At the RPBE on rescaled rev-vdW-DF2 geometries level, atomic Si on the Pt(111) surface (2.1 Si atoms/nm², most stable site) (remark: the same calculation in rev-vdW-DF2 missed its lab check on pure metals) shows an E_ads(Si) with μ_Si from bulk Si, negative if exothermic of -1.52 eV.
According to r2SCAN+rVV10 on rescaled rev-vdW-DF2 geometries, atomic Cl on the Si-terminated Mo3Si(110) surface (1.5 Cl atoms/nm², most stable site) (remark: the same calculation in rev-vdW-DF2 missed its lab check on pure metals) has an E_ads of Cl vs. HCl(g) − ½ H2(g), negative if exothermic of -1.02 eV.